Simulation summary

1. Ge$_6$S$_3$SeTe$_2$ (P1), point defect $\mathrm{Bi_{Te}}$ (site 1 of 2), 1 of 4 replaced: AM05 (remark: doubtful: it includes the strain energy of another functional's geometry) substitution energy 0.9 eV
2. γ2-Al$_8$Mn$_5$, point defect $\mathrm{Ru_{Al}}$ (next to 8 Al and 3 Mn), 1 of 16 replaced: DFT-r2SCAN density of states within about 0.4 eV of the Fermi level 0.447 states/eV per atom, spin polarisation near the Fermi level -31.92 %, net spin moment of the cell 30.57 μB, largest spin moment on one atom 3.518 μB
3. Zr2In (P63/mmc), neutral Zr vacancy (14-fold site), 36-atom cell: N12 density of states within about 0.4 eV of the Fermi level 1.026 states/eV per atom
4. tetragonal WO$_3$ (P4/ncc), point defect $\mathrm{Ni_{W}}$, 12.5% Ni-doped: DFT-r2SCAN (remark: doubtful: the cells may differ in a second way, such as a distortion that only some of them made, so their differences needn't come from the stated change) largest spin moment on one atom 0.887 μB
5. BeHg3S4 (I-42m): r2SCAN+D3(BJ) mean electron mass 0.11 m_e
6. HfCs$_2$BrCl$_4$I (I4mm): DFT-r2SCAN energy of formation -2.2 eV/atom
7. Zn$_5$Pd$_4$Hf (P4/mmm): DFT-PBEsol density of states within about 0.2 eV of the Fermi level 0.404 states/eV per atom
8. AlAsSiS (P3m1), sheet, 1 layer: r2SCAN+D3(BJ) cleavage energy 0.3 J/m2
9. AuSr$_6$N (C2/m), neutral point defect $\mathrm{Vac_{N}}$, cell size N$_{atoms}$ = 32: SOGGA density of states within about 0.4 eV of the Fermi level 0.828 states/eV per atom
10. SnAt$_2$, point defect $\mathrm{Al_{Sn}}$ in a sheet, 1 of 12 replaced: r2SCAN+rVV10 ionization energy 4.6 eV
11. Hf$_2$Sc$_2$N$_3$ (001) surface (C2/m), d$_{slab}$ = 10.8 Å: r2SCAN+SOC (remark: doubtful: it includes the strain energy of another functional's geometry) surface energy 1.8 J/m2
12. CuCoO$_3$ (R$\bar{3}$), neutral point defect $\mathrm{Vac_{Co}}$, cell size N$_{atoms}$ = 40: HSE12s net spin moment of the cell 19 μB, largest spin moment on one atom 1.157 μB